DFT results

TiNbRu2 (Fm-3m, No. 225), (110) slab, 8.7 Å film by PET-OMAD-S (machine-learned potential) → specific surface energy 2.2 J/m^2
CdZn2S2Se (I-4m2, No. 119), (100) slab, 4.0 Å film by PET-MAD-S 1.6 (machine-learned potential) → specific surface energy 0.4 J/m^2
W3Ge2Si4 (C2/m), (010) surface, 4.6 Å film by r²SCAN (remark: doubtful: it includes the strain energy of another functional's geometry) → specific surface energy 2.0 J/m^2
ordered PtGe0.5Si0.5 (P21/m, No. 11), (010) slab, 5.5 Å film by PBEsol → specific surface energy 1.5 J/m^2
ZnSO4 (I-4, No. 82), (100) slab, 5.0 Å film by PBEsol (remark: doubtful: it includes the strain energy of another functional's geometry) → specific surface energy 0.4 J/m^2
HfOTe (P3m1, No. 156), (11-20) slab, 3.5 Å film by optB88-vdW (remark: doubtful: it includes the strain energy of another functional's geometry) → specific surface energy 0.3 J/m^2
Ag2Tl2AsCl (Pmn21, No. 31), (100) slab, 9.2 Å film by PBEsol (remark: doubtful: it includes the strain energy of another functional's geometry) → specific surface energy 0.3 J/m^2
orthorhombic PtGe, (001) slab, 12.2 Å film by SCAN (remark: doubtful: it includes the strain energy of another functional's geometry) → specific surface energy 1.3 J/m^2
MgO, (110) slab, 16.4 Å film by r²SCAN → specific surface energy 2.5 J/m^2 [expt.: MgO (Fm-3m): mean surface energy 1 J/m² (298 K)]
ordered Ta0.5Nb1.5VC3 (C2/m, No. 12), (100) slab, 4.6 Å film by r²SCAN (remark: doubtful: it includes the strain energy of another functional's geometry) → specific surface energy 3.2 J/m^2
ordered Cd0.5Zn0.5Te (I-42d, No. 122), (110) slab, 6.7 Å film by PET-OMat-S (machine-learned potential) → specific surface energy 0.2 J/m^2
NbMo (Cmmm, No. 65), (010) slab, 9.1 Å film by PBEsol → specific surface energy 2.7 J/m^2
zinc-blende BP (F-43m), (110) surface, 6.4 Å film by PET-OMAD-S (machine-learned potential) → specific surface energy 2.2 J/m^2
In2AlP2As (P3m1, No. 156), (11-20) slab, 8.3 Å film by PBE → specific surface energy 0.5 J/m^2
InBP2 (R3m, No. 160), (11-20) slab, 5.4 Å film by PBEsol → specific surface energy 0.2 J/m^2
baddeleyite-type NbNO, (010) slab, 7.5 Å film by SevenNet-l3i5 (machine-learned potential) → specific surface energy 2.1 J/m^2